FeV2 (space group Cmcm) by OFR2 -> density of states within about 0.2 eV of the Fermi level 0.943 states/eV per atom
AuNi4 (space group C2/m), on the lattice of Pt4Au by HSE06 -> density of states within about 0.2 eV of the Fermi level 0.328 states/eV per atom, spin polarisation near the Fermi level -21.05 %, largest spin moment on one atom 1.025 μB